DFT results

According to ωB97M-V//ωB97X-D3(BJ), gaseous AlCl2(AsH3) (name: (arsine)dichloroaluminium) has an Al 3s character of the orbital vacated on vertical ionization of 39 %, an Al 3p character of the orbital vacated on vertical ionization of 26 %, a Cl 3p character of the orbital vacated on vertical ionization of 19 %, a contribution from outside the free atoms' occupied shells to the orbital emptied by vertical ionisation of 7 % and an rms radius of the hole orbital for vertical ionization of 2.0 Å.
According to ωB97M-V//ωB97X-D3(BJ), gaseous AlMeBr (name: bromo(methyl)aluminium) has an Al 3s character of the orbital vacated on vertical ionization of 35 %, an Al 3p character of the orbital vacated on vertical ionization of 28 %, a Br 4p character of the orbital vacated on vertical ionization of 13 %, a C 2p character of the orbital vacated on vertical ionization of 12 %, a contribution from outside the free atoms' occupied shells to the orbital emptied by vertical ionisation of 7 % and an rms radius of the hole orbital for vertical ionization of 1.9 Å.
At the ωB97M-V//ωB97X-D3(BJ) level, gaseous AlCl(NEtMe) (name: chloro(ethylmethylamido)aluminium) shows an Al 3s character of the orbital vacated on vertical ionization of 43 %, an Al 3p character of the orbital vacated on vertical ionization of 27 %, a Cl 3p character of the orbital vacated on vertical ionization of 12 %, a N 2p character of the orbital vacated on vertical ionization of 5 %, a contribution from outside the free atoms' occupied shells to the orbital emptied by vertical ionisation of 6 % and an rms radius of the hole orbital for vertical ionization of 1.8 Å.